DFT results

conversion of adsorbed CHCH(CH)O and adsorbed oxygen into adsorbed CHCH(C)O and adsorbed OH on Ir(211) by RPBE//rev-vdW-DF2 -> barrier height from the separately adsorbed reactants 1.85 eV
conversion of adsorbed N2H4 and adsorbed bromine into adsorbed NH2NH and adsorbed HBr on Mo(110) by rev-vdW-DF2 (remark: this method missed its lab check; only an estimate, as no saddle converged) -> barrier height from the separately adsorbed reactants 1.87 eV
reaction SiH4* + Cl* → SiH3* + HCl* on Si-terminated C54-TiSi2(111) precovered with 10.3 Cl per nm², A = 1.36 nm² by rev-vdW-DF2 (remark: this method missed its lab check on clean surfaces' barriers; the surface itself rearranges; the layer rearranges into a lower form than its reference; the layer has a lower arrangement that the search missed; the layer rearranges into a higher form than its reference, and a lower one may exist; may include a further rebuilding of the surface; a lower path may have been missed; only an estimate, as no saddle converged) -> barrier height from the separately adsorbed reactants 2.32 eV
conversion of adsorbed CH3CH(CH3)NC(CH3)N and adsorbed oxygen into adsorbed CH3C(CH3)NC(CH3)N and adsorbed OH on Cu(111) by rev-vdW-DF2 (remark: this method missed its lab check) -> barrier height from the separately adsorbed reactants 0.92 eV
elementary step Ti(NH2)F2* + H* → Ti(NH2)F* + HF* on N/Ti-terminated TiN(100) by optB88-vdW//rev-vdW-DF2 (remark: the same calculation in rev-vdW-DF2 missed its lab check; freeing the products takes more than this barrier; a reactant or product has no intact minimum) -> barrier height from the separately adsorbed reactants 1.72 eV
TiCl4* + H* → TiCl3* + HCl* on Al-terminated Al3Ti(110) by optB88-vdW//rev-vdW-DF2 (remark: the same calculation in rev-vdW-DF2 missed its lab check) -> barrier height from the separately adsorbed reactants 1.92 eV
NH3* + Cl* → NH2* + HCl* on Al-terminated Al3Ta(110) by r2SCAN+rVV10//rev-vdW-DF2 (remark: the same calculation in rev-vdW-DF2 missed its lab check; a lower minimum lies just before the saddle) -> barrier height from the separately adsorbed reactants 1.46 eV
elementary step NH3* + I* → NH2* + HI* on Al/Rh-terminated RhAl(110) by rev-vdW-DF2 (remark: this method missed its lab check) -> barrier height from the separately adsorbed reactants 1.78 eV
the reaction H2* + F* → HF* + H* on W(110) by optB88-vdW//rev-vdW-DF2 (remark: the same calculation in rev-vdW-DF2 missed its lab check) -> barrier height from the separately adsorbed reactants 0.86 eV
the reaction CH3C(O)O* + O* → CH2C(O)O* + OH* on Ru(10-15) by optB88-vdW//rev-vdW-DF2 (remark: the same calculation in rev-vdW-DF2 missed its lab check; the barrier may be too low, as DFT didn't follow the whole path) -> barrier height from the separately adsorbed reactants 1.85 eV
the reaction CH3CH(CH3)N* + O* → CH3C(CH3)N* + OH* on Ni(111) by rev-vdW-DF2 (remark: this method missed its lab check) -> barrier height from the separately adsorbed reactants 1.24 eV
surface reaction Al(C2H5)2(ads) + NiCl2(ads) → Al(C2H5)2Cl(ads) + NiCl(ads) on Al/Ni-terminated NiAl(110) by optB88-vdW//rev-vdW-DF2 (remark: the same calculation in rev-vdW-DF2 missed its lab check; the saddle is only one stage's, and another may be higher; DFT didn't follow the whole path) -> barrier height from the separately adsorbed reactants 0.16 eV
reaction Rh(hfac)(CO)2* + O* → Rh(hfac)(CO)* + CO2* on Rh(211), hfac: hexafluoroacetylacetonate by rev-vdW-DF2 (remark: this method missed its lab check; the saddle is only one stage's, and another may be higher; DFT didn't follow the whole path) -> barrier height from the separately adsorbed reactants 1.43 eV
surface reaction SiH4_ads + F_ads → SiH3_ads + HF_ads on Si-terminated tetragonal MoSi2(112) by r2SCAN+rVV10//rev-vdW-DF2 (remark: the same calculation in rev-vdW-DF2 missed its lab check) -> barrier height from the separately adsorbed reactants 2.02 eV
the reaction NH3* + O* → NH2* + OH* on Ni/Si-terminated NiSi(111) by rev-vdW-DF2 (remark: this method missed its lab check) -> barrier height from the separately adsorbed reactants 0.62 eV
the reaction NH2* + O* → NH* + OH* on Si-terminated NbSi2(10-12) by optB88-vdW//rev-vdW-DF2 (remark: the same calculation in rev-vdW-DF2 missed its lab check; the surface itself rearranges; the barrier may be too low, as DFT didn't follow the whole path) -> barrier height from the separately adsorbed reactants 1.29 eV
Ta(NH)I5* + H* → Ta(NH)I4* + HI* on the N-terminated ε-TaN(10-11) surface by rev-vdW-DF2 (remark: this method missed its lab check; a pose with a barely broken bond is lower; the barrier may be far too high, as the path may not begin at the reactant's lowest pose; probably too high; only an estimate, as no saddle converged) -> barrier height from the separately adsorbed reactants 2.22 eV